TPSS gives Rb2CdZn2O4 (C2/m) an electron band mass of 0.32 m_e.